{"formula": "ReFe2Al", "sg": "F-43m", "case": "lattice parameters set to MnFe2Al values", "xc": "DFT-r2SCAN", "mean distance to the nearest neighbour [Å]": 2.536, "mean distance from the Re site to its 8 nearest neighbours [Å]": 2.536}
{"formula": "YSi2", "sg": "C2/c", "case": "on the lattice of NpSi2", "xc": "DFT-PBEsol", "mean distance to the nearest neighbour [Å]": 2.508, "mean distance from the Y site to its 12 nearest neighbours [Å]": 3.001}
{"formula": "Ta2O5 (tantala)", "sg": "Cmmm", "case": "applied [001]–[100] shear of +5.4%", "xc": "DFT-HSE06", "mean distance to the nearest neighbour [Å]": 1.931, "shortest distance from Ta to its first shell of neighbours [Å]": 1.897, "longest distance from Ta to its first shell of neighbours [Å]": 2.195}
{"formula": "Sn4STe3", "sg": "R3m", "case": "lattice parameters set to Ge4STe3 values", "xc": "DFT-PBEsol", "mean distance to the nearest neighbour [Å]": 2.828, "mean distance from the Sn site to its first shell of neighbours [Å]": 2.863}
{"formula": "ZnGaNO", "sg": "Pca21", "case": "uniaxial ε_[100] = +3%, ε⊥ = 0", "xc": "DFT-r2SCAN", "mean distance to the nearest neighbour [Å]": 1.954, "shortest distance from Ga to its first shell of neighbours [Å]": 1.935, "longest distance from Ga to its first shell of neighbours [Å]": 1.951}
{"formula": "In5C3N", "sg": "P63mc", "case": "+1.5% biaxial strain in the (10-10) plane, other dimensions held", "xc": "DFT-r2SCAN", "mean distance to the nearest neighbour [Å]": 2.214, "shortest distance from In to its first shell of neighbours [Å]": 2.154, "longest distance from In to its first shell of neighbours [Å]": 2.511}
{"formula": "MoMnSe4", "sg": "C2/m", "case": "lattice parameters set to CrMnSe4 values", "xc": "rev-vdW-DF2", "mean distance to the nearest neighbour [Å]": 2.493, "mean distance from the Mo site to its 6 nearest neighbours [Å]": 2.548}
{"formula": "PtLi8", "sg": "I4/mmm", "xc": "DFT-r2SCAN", "remark": "doubtful", "mean distance to the nearest neighbour [Å]": 2.642, "lattice constant a [Å]": 8.661, "lattice constant c [Å]": 4.064, "mean distance from the Pt site to its 12 nearest neighbours [Å]": 2.718}
{"formula": "Hg6S5Se", "sg": "C222", "case": "on the lattice of Cd6S5Se", "xc": "DFT-r2SCAN", "mean distance to the nearest neighbour [Å]": 2.551, "mean distance from the Hg site to its 4 nearest neighbours [Å]": 2.564}
{"formula": "Ba2Ni3O5", "sg": "Immm", "case": "on the lattice of Ba2Cu3O5", "xc": "DFT-r2SCAN", "mean distance to the nearest neighbour [Å]": 2.127, "mean distance from the Ni site to its first shell of neighbours [Å]": 2.015}
{"formula": "Lu2GeSe", "sg": "R-3m", "case": "lattice parameters set to Lu2SiSe values", "xc": "DFT-r2SCAN", "mean distance to the nearest neighbour [Å]": 2.815, "mean distance from the Ge site to its 6 nearest neighbours [Å]": 2.782}
{"formula": "Cd5SnS5Te", "sg": "P3m1", "case": "lattice parameters set to Pb5SnS5Te values", "xc": "DFT-PBEsol", "mean distance to the nearest neighbour [Å]": 2.562, "mean distance from the Cd site to its first shell of neighbours [Å]": 2.978}